DFT results

cubic Mo [Im-3m], S replacing Mo at the peak of the γ-surface path for a 1/2[1-11] displacement on (110) by PBEsol on r²SCAN geometries (remark: not checked against measurements; the reference site may not be converged) -> segregation energy at the site closest to the fault plane (negative = bound) -1.109 eV